DFT results

SiC (P63mc, #186), germanium on the silicon sublattice at the Si core of a vacancy-type Frank partial, 4H, 1/4[0001] Burgers vector, ⟨11-20⟩ line, (0001) fault, lowest core configuration found, one defect per 12.3 Å of dislocation line / r2SCAN / distance from Ge to its nearest atom (at the core, charge 0): 2.00 Å / Löwdin charge of Ge (at the core, charge 0): 0.82 e / distance of its best site from the core's centre (charge 0): 2.1 Å / excess Voronoi volume of its best site in the clean core (charge 0): 13.7 %